First-principles data

At the PBE+U level, gadolinium vanadate (space group I41/amd) shows a net magnetic moment μ of 1.17 Bohr magnetons per atom.